Simulation summary

Within VASP (PBE), 3C-C (thickness 10 µm, doping 8e15 cm⁻³) is found to have a breakdown voltage of 1530 V, an electrons' drift velocity at breakdown of 1.65 10⁷ cm/s and a holes' ionisation threshold of 6.28 eV.